First-principles data

HSE06 on r2SCAN geometries gives an O atom (bonded to 2 In and 1 Ga; 2.92 Å from the defect) at an O vacancy holding one H (charge -1; as H on metal; the missing O was bonded to 2 Ga and 1 Zn; nearest metals Zn at 1.5 Å, Ga at 1.7 Å, Ga at 2.1 Å, In at 3.3 Å and In at 3.8 Å) in a-InGaZnO$_4$ at a low density of 5.24 g/cm³ (remark: such values missed their lab check; a learned potential made the glass; metals trap two of the electrons, and in HSE06 such forms are almost never as stable as charge +1) a ¹⁷O quadrupolar coupling constant C_Q of 5.87 MHz.